First-principles data

InAlO3 [R3] | SevenNet-0 (machine-learned potential) | elastic stiffness constant C44 53.39 GPa | highest phonon frequency at q = 0 for the cell used in the calculation 647.8 1/cm
CrMnTe2 [P-3m1] | DFT-PBEsol | net magnetization 1.78 μB per atom
Ti4HgPbC2 [P-6m2] | PET-OMAD-S (machine-learned potential) (remark: without LO-TO splitting) | highest phonon wavenumber at q = 0 (without LO–TO splitting) 630 1/cm
PtSeTe [P3m1], sheet, 3 layers | PBE+D3(BJ) | mean nearest-neighbour distance 2.604 angstrom | geometric thickness (center to center of the outermost atoms) 12.64 angstrom | mean interlayer distance 4.974 angstrom
romarchite (stannous oxide), freestanding sheet, thickness 1 layer | PBE+D3(BJ) | energy of cleavage 0.55 J m-2
cubic SrF2 [Fm-3m], (311) surface, 13.9 Å film | LAK (remark: doubtful: the cell's symmetry or starting geometry may have kept it from a lower structure) | computed E_gap 6.01 eV
ordered Hg0.5Zn0.5S [P3m1], (11-20) surface, 8.0 Å thick layer | rev-vdW-DF2 | E_vac − E_CBM 4.66 eV
Na3AgGe2S6 [P1] | DFT-PBE | CBM effective mass 0.34 mₑ
Co2ZrSi2 [I4/mmm], neutral Co_{Si}, pure-element reservoirs, 25-atom supercell | DFT-r2SCAN | defect formation enthalpy ΔH_f 2.44 eV
magnesium silicon phosphide [Pna21], (010) surface, 8.1 Å thick layer | DFT-PBEsol | valence band maximum below the vacuum level 5.61 eV
ordered ZnS0.5Se0.5 [Pmc21], (010) surface, 6.8 Å thick layer | DFT-PBE | valence band maximum below the vacuum level 5.67 eV
Ta2AgAl5 [P4/mmm], Cu_{Ag}, 1 in every 4 substituted | DFT-PBE | substitution energy -0.87 eV
In2Al2As3P [Fmm2], neutral P-on-Al antisite, 40-atom cell | DFT-PBE | average outward displacement of the defect's nearest neighbors 0.037 angstrom | largest atomic shift in the host crystal 0.143 angstrom
disodium tellurite [Pma2], (100) surface, 10.6 Å thick layer | DFT-r2SCAN | valence band maximum below the vacuum level 4.20 eV
Cu2GaInO4 [P-3m1], (11-20) surface, 6.3 Å thick layer | SevenNet-l3i5 (machine-learned potential) | surface energy γ 0.58 J m-2
HFeSe2 [Pnnm], (010) surface, 5.9 Å thick layer | vdW-DF-C09 (remark: doubtful: it includes the strain energy of another functional's geometry) | surface energy γ 0.64 J m-2